| compound | system | theory | remark | monolayer thickness (top atom of the uncoated surface to top atom of the molecules, excluding H) [Å] |
|---|---|---|---|---|
| pristine m-ZrO₂(-111) | ordered monolayer of the thiol C6HF5S (R-SH → RS* + H*, R = pentafluorophenyl, H* on a surface anion), 2.25 molecules per nm², 1 per cell | rev-vdW-DF2 | this kind of calculation missed its lab check | 4.6 |
| clean Cu(110) single-crystal surface | ordered monolayer of the phosphonic acid C18H39O3P (R-PO(OH)2 → RPO3H* + ½ H2, R = octadecyl), 3.72 molecules per nm², 1 per cell | rev-vdW-DF2 | this kind of calculation missed its lab check | 17.9 |
| clean Rh(111) single-crystal surface | ordered monolayer of the alcohol C12H26O (R-OH → RO* + ½ H2, R = dodecyl), 5.36 molecules per nm², 1 per cell | rev-vdW-DF2 | this kind of calculation missed its lab check | 16.4 |
| clean Pt(111) single-crystal surface | ordered monolayer of the alkyne C12H5F17 (R-C≡CH → RCC* + ½ H2, R = 1H,1H,2H,2H-perfluorodecyl), 3 molecules per nm², 1 per cell | rev-vdW-DF2 | this kind of calculation missed its lab check | 12.2 |
| uncoated wurtzite-phase ZnO (10-10) | ordered monolayer of the phosphonic acid C11H25O3P (R-PO(OH)2 → RPO3H* + H*, R = undecyl, H* on a surface anion), 2.98 molecules per nm², 1 per cell | rev-vdW-DF2 | this kind of calculation missed its lab check | 10.7 |
| uncoated GaN(10-10) substrate | ordered monolayer of the carboxylic acid C12H24O2 (R-COOH → RCOO* + H*, R = undecyl, H* on a surface anion), 4.06 molecules per nm², 2 per cell | rev-vdW-DF2 | this kind of calculation missed its lab check | 12.8 |
| bare Al(111) | ordered monolayer of the alkyne C10H18 (R-C≡CH → RCC* + ½ H2, R = octyl), 3.63 molecules per nm², 1 per cell | rev-vdW-DF2 | this kind of calculation missed its lab check | 9.1 |
| uncoated AlN(10-10) substrate | ordered monolayer of the phosphonic acid C12H27O3P (R-PO(OH)2 → RPO3H* + H*, R = dodecyl, H* on a surface anion), 3.24 molecules per nm², 1 per cell | rev-vdW-DF2 | this kind of calculation missed its lab check; protons moved, so the layer isn't quite the equation's product | 12.0 |
| clean Au(111) single-crystal surface | ordered monolayer of the phosphonic acid C2H7O3P (R-PO(OH)2 → RPO3H* + ½ H2, R = ethyl), 4.58 molecules per nm², 1 per cell | rev-vdW-DF2 | this kind of calculation missed its lab check; without the herringbone reconstruction | 5.2 |
| uncoated RuAl(110) substrate | ordered monolayer of the alcohol C18H38O (R-OH → RO* + ½ H2, R = octadecyl), 3.19 molecules per nm², 2 per cell | rev-vdW-DF2 | this kind of calculation missed its lab check; r2SCAN+rVV10's magnetism here may be an artefact | 14.6 |
| bare RuO2(110) | ordered monolayer of the thiol C8H18S (R-SH → RS* + H*, R = octyl, H* on a surface anion), 5.1 molecules per nm², 2 per cell | rev-vdW-DF2 | this kind of calculation missed its lab check; r2SCAN+rVV10's magnetism here may be an artefact; a packing that reacted further is lower, so the layer may not last; without spin, though the layer may be magnetic | 11.2 |
| clean Ag(111) single-crystal surface | ordered monolayer of the thiol C6HF5S (R-SH → RS* + ½ H2, R = pentafluorophenyl), 3.97 molecules per nm², 2 per cell | rev-vdW-DF2 | this kind of calculation missed its lab check; without the metal adatoms that real thiolates bind | 7.3 |
| uncoated TiN(100) substrate | ordered monolayer of the alcohol C8H18O (R-OH → RO* + ½ H2, R = octyl), 3.74 molecules per nm², 1 per cell | rev-vdW-DF2 | this kind of calculation missed its lab check | 8.3 |
| clean Re(0001) single-crystal surface | ordered monolayer of the thiol C10H5F17S (R-SH → RS* + ½ H2, R = 1H,1H,2H,2H-perfluorodecyl), 3.05 molecules per nm², 1 per cell | rev-vdW-DF2 | this kind of calculation missed its lab check | 12.5 |
| clean Ni(111) single-crystal surface | ordered monolayer of the phosphonic acid C10H6F17O3P (R-PO(OH)2 → RPO3H* + ½ H2, R = 1H,1H,2H,2H-perfluorodecyl), 2.75 molecules per nm², 1 per cell | rev-vdW-DF2 | this kind of calculation missed its lab check | 13.2 |
| bare Ir(111) | ordered monolayer of the carboxylic acid C11H5F17O2 (R-COOH → RCOO* + ½ H2, R = 1H,1H,2H,2H-perfluorodecyl), 2.62 molecules per nm², 1 per cell | rev-vdW-DF2 | this kind of calculation missed its lab check | 12.5 |
| pristine (0001) surface of hexagonal La₂O₃ | ordered monolayer of the alcohol C8H18O (R-OH → RO* + H*, R = octyl, H* on a surface anion), 4.99 molecules per nm², 2 per cell | rev-vdW-DF2 | this kind of calculation missed its lab check; includes a rearrangement of the surface | 8.8 |
| bare ZrN(100) | ordered monolayer of the thiol C4H10S (R-SH → RS* + ½ H2, R = butyl), 4.77 molecules per nm², 1 per cell | rev-vdW-DF2 | this kind of calculation missed its lab check | 6.7 |
| pristine m-HfO₂(001) | ordered monolayer of the phosphonic acid C7H9O3P (R-PO(OH)2 → RPO3H* + H*, R = benzyl, H* on a surface anion), 3.79 molecules per nm², 2 per cell | rev-vdW-DF2 | this kind of calculation missed its lab check; includes a rearrangement of the surface | 6.3 |
| Ge(111):H (1 H per topmost Ge) | ordered monolayer of the alkene C10H20 (Ge-H* + R-CH=CH2 → Ge-CH2CH2R*, R = octyl), 4.81 molecules per nm², 2 per cell | rev-vdW-DF2 | this kind of calculation missed its lab check | 11.4 |
| H-terminated diamond(111), with one H on each top C atom | ordered monolayer of the alkyne C12H5F17 (C-H* + R-C≡CH → C-CH=CHR*, R = 1H,1H,2H,2H-perfluorodecyl), 3.04 molecules per nm², 1 per cell | rev-vdW-DF2 | this kind of calculation missed its lab check | 13.2 |
| bare Mo(110) | ordered monolayer of the sulfonic acid C10H5F17O3S (R-SO3H → RSO3* + ½ H2, R = 1H,1H,2H,2H-perfluorodecyl), 2.38 molecules per nm², 1 per cell | rev-vdW-DF2 | this kind of calculation missed its lab check | 11.7 |
| bare β-Mo2N(001) | ordered monolayer of the amine C8H19N (R-NH2 → RNH2*, R = octyl), 5.54 molecules per nm², 1 per cell | rev-vdW-DF2 | this kind of calculation missed its lab check; r2SCAN+rVV10's magnetism here may be an artefact | 11.4 |
| bare Nb(110) | ordered monolayer of the phosphonic acid C18H39O3P (R-PO(OH)2 → RPO3H* + ½ H2, R = octadecyl), 3.72 molecules per nm², 2 per cell | rev-vdW-DF2 | this kind of calculation missed its lab check | 18.5 |